Simulation summary

Compound  Space group  Case  Theory  Surface energy [J/m²]
RbCa2Cl5 (rubidium calcium chloride)  C2/m  (15-2) surface plane  r2SCAN+rVV10  0.24
LiAg3Ta4O12 (lithium silver tantalum oxide)  Pm  (120) surface plane  r2SCAN  1.04
Ca4EuO(BO3)3  Cm  (001) surface  r2SCAN  1.03
Hf7N (hafnium nitride)  P63/mmc  (10-13) surface plane  r2SCAN  2.10
MgNi28In8Ga3N8(001)  Pm  ISPIN = 1  r2SCAN  1.09
Ge3Mo2O9(01-1)  P-1  -  r2SCAN+U  1.25
TiVMoN3  P-6  (11-22) surface  r2SCAN  2.29
ZrTaC (zirconium tantalum carbide)  F-43m  (111) surface plane  r2SCAN  2.31
CuZn2AlS4  I-42m  (001) surface  r2SCAN  0.77
PtZn3 intermetallic  I4/mmm  (101) surface plane  r2SCAN  1.37
LiPt2Al  Fm-3m  (110) surface  r2SCAN  1.41
Na6SbP  I41/amd  (112) surface  r2SCAN  0.30